Calculated properties

* Ga$_2$PtLaSi [I4mm, #107]: r2SCAN mean Bader atomic volume of lanthanum 21.5 Å^3, mean Bader atomic volume of platinum 25.4 Å^3, mean Bader atomic volume of gallium 15.9 Å^3, mean Bader atomic volume of silicon 18.9 Å^3
* Tl4InSbCl12 [P4/mmm]: r2SCAN+rVV10 mean Bader atomic volume of thallium 30.5 Å^3, mean Bader atomic volume of indium 13.0 Å^3, mean Bader atomic volume of antimony 12.1 Å^3, mean Bader atomic volume of chlorine 28.2 Å^3